Computed values

crystal; symmetry; system; functional; result; expt.
BiGaO3; Cmcm; -; r²SCAN; ε_elec from r2SCAN 5.99; -
Fe7Al; C2/m; (131) facet; r²SCAN; surface energy γ 2.45 J m-2; -
CuAl2SiTe6; C2; -; PET-MAD, harmonic, on a structure that the potential relaxed and DFT didn't; "MLIP-predicted lowest ω_opt(Γ) (< 0 if imaginary) 7 1/cm; maximum phonon frequency at Γ from a machine-learned interatomic potential (no NAC) 381 1/cm; MLIP-predicted frequency of the softest cell-doubling mode (negative for an unstable mode) 2 1/cm; most negative phonon frequency (MLIP, 0 if no imaginary modes) 0 1/cm; highest phonon wavenumber calculated with a machine-learning force field 384 1/cm; average phonon frequency from a machine-learning interatomic potential 159 1/cm"; -
SnOS; P-1; -; r2SCAN+rVV10; "crystallographic density Dx 5.17 g/cm3; energy relative to the most stable decomposition products 155 meV atom⁻¹; cohesive energy per atom 4.21 eV atom⁻¹"; SnOS (phase not stated): density 5.31 g/cm³ (experimental, not X-ray)